DFT results

| Crystal | Space group | Case | Theory | Result |
|---|---|---|---|---|
| 3C-SiC | F-43m | B on C's site next to B on Si's site, 3C polytype, charge -1, C3v symmetry, atom: the defect's B nearest to C, with 3 C and 1 B as neighbours | r2SCAN | single-atom spring constant k$_{max}$ along the stiffest direction with all other atoms clamped 16.7 eV/Å²; middle eigenvalue of the on-site force-constant matrix with all other atoms held fixed 16.7 eV/Å²; on-site IFC (softest axis, other atoms fixed) 12.6 eV/Å² |
| diamond (C) | - | H-S pair (H$_\text{i}$–S$_\text{C}$), charge +1, C3v symmetry, atom: the defect's H, with 1 S as neighbours | r2SCAN | single-atom spring constant k$_{max}$ along the stiffest direction with all other atoms clamped 36.3 eV/Å²; middle eigenvalue of the on-site force-constant matrix with all other atoms held fixed 13.9 eV/Å²; on-site IFC (softest axis, other atoms fixed) 13.6 eV/Å²; decrease in harmonic zero-point energy on replacing hydrogen with deuterium 125 meV |